Simulation summary

- orthorhombic Ru6V5Ti in Immm: DFT (r2SCAN) d_NN(Ti–Ru) 2.58 Å, d_NN(V–Ru) 2.58 Å
- tetragonal InCuAg2 in I-4m2: DFT (r2SCAN) nearest-neighbour spacing d(Ag–Ag) 2.85 Å, d_NN(Ag–Cu) 2.85 Å, d_NN(Ag–In) 2.85 Å
- hexagonal GaAu2Sc in P6_3/mmc: DFT (r2SCAN) d_NN(Au–Ga) 2.67 Å, d_NN(Sc–Au) 2.91 Å
- Ba2AlSe4 in P21/c: r2SCAN+rVV10 d_NN(Al–Se) 2.33 Å, nearest-neighbour spacing d(Se–Se) 2.39 Å, d_NN(Ba–Se) 3.23 Å
- monoclinic thulium(III) iodide (TmI3) in C2/m: r2SCAN+rVV10 d_NN(Tm–I) 2.98 Å
- hexagonal ZnAuTa4C2 in P-6m2: DFT (r2SCAN) d_NN(Ta–C) 2.17 Å, d_NN(Ta–Zn) 2.83 Å, d_NN(Ta–Au) 2.89 Å
- La2Sc2Ge2C in I4/mmm: DFT (r2SCAN) d_NN(Sc–C) 2.25 Å, d_NN(La–C) 2.63 Å, d_NN(Sc–Ge) 3.01 Å
- orthorhombic CrWHf in Imma: DFT (r2SCAN) nearest-neighbour spacing d(Cr–Cr) 2.57 Å, d_NN(W–Cr) 2.60 Å, d_NN(Hf–Cr) 3.02 Å
- Rb3NpS4 in P2/c: r2SCAN+rVV10 d_NN(Np–S) 2.56 Å, d_NN(Rb–S) 3.15 Å
- tetragonal Zn4Pt5Hf in P4/mmm: DFT (r2SCAN) d_NN(Pt–Zn) 2.64 Å, d_NN(Hf–Pt) 2.84 Å
- orthorhombic FeSc4Ge8 in Pmm2: DFT (r2SCAN) d_NN(Fe–Ge) 2.30 Å, nearest-neighbour spacing d(Ge–Ge) 2.53 Å, d_NN(Sc–Ge) 2.82 Å
- hexagonal RuTiC in P-62m: DFT (r2SCAN) d_NN(Ru–C) 2.16 Å, d_NN(Ti–C) 2.40 Å
- monoclinic Ti5Mn3O16 in Cm: r2SCAN+U d_NN(Mn–O) 1.87 Å, d_NN(Ti–O) 1.89 Å
- SrAg3Ge in I4mm: DFT (r2SCAN) d_NN(Ag–Ge) 2.55 Å, d_NN(Sr–Ag) 3.38 Å
- monoclinic MgCa3P in P2_1/m: r2SCAN+rVV10 d_NN(Ca–P) 2.90 Å, nearest-neighbour spacing d(Mg–Mg) 3.24 Å
- monoclinic magnesium sulfite (MgSO3) in P2_1/c: DFT (r2SCAN) d_NN(S–O) 1.53 Å, d_NN(Mg–O) 2.06 Å
- monoclinic Np3FrO9 in P2/m: DFT (r2SCAN) d_NN(Np–O) 1.91 Å, d_NN(Fr–O) 3.54 Å
- AgNiO(AsO4) in P-1: r2SCAN+U d_NN(As–O) 1.67 Å, d_NN(Ni–O) 1.89 Å, d_NN(Ag–O) 2.09 Å
- tetragonal Al2Ir2NiCoV2 in P-4m2: DFT (r2SCAN) d_NN(V–Co) 2.55 Å, d_NN(V–Ir) 2.55 Å, d_NN(Ir–Al) 2.56 Å, d_NN(Ni–Al) 2.56 Å
- orthorhombic PaMnNaS4 in Imma: DFT (r2SCAN) d_NN(Mn–S) 2.57 Å, d_NN(Pa–S) 2.60 Å, d_NN(Na–S) 2.67 Å
- trigonal SnRb2As2S6 in P-3: r2SCAN+rVV10 d_NN(As–S) 2.25 Å, d_NN(Sn–S) 2.58 Å, d_NN(Rb–S) 3.38 Å
- orthorhombic In2Pd5Ge in Pbam: DFT (r2SCAN) d_NN(Pd–Ge) 2.51 Å, d_NN(Pd–In) 2.72 Å
- monoclinic CuBiSrTe3 in P2_1/m: r2SCAN+rVV10 d_NN(Cu–Te) 2.60 Å, d_NN(Bi–Te) 3.10 Å, d_NN(Sr–Te) 3.33 Å
- orthorhombic Rh6CoCr5 in Immm: DFT (r2SCAN) d_NN(Co–Rh) 2.60 Å, d_NN(Cr–Rh) 2.61 Å